Simulation summary

At the DFT-PBEsol level, SrCa3S4 (space group Pm-3m) shows an E<sub>f</sub> of -2.20 eV/atom.
According to DFT (LDA), the vanadium cobalt silicide VCoSi (space group F-43m) has an E<sub>f</sub> of -0.65 eV/atom.